DFT results

Formula; Symmetry; Case; Functional; Remark; Result
In₂GaAs₂Sb; P-3m1, trigonal; (0001) plane strained biaxially by -1.6%; DFT (r2SCAN); doubtful; total energy per atom referenced to zero strain 4.332 meV atom⁻¹
NbSi₄C₅; P3m1, trigonal; -; DFT (r2SCAN); -; V/N 11.1 Å^3/atom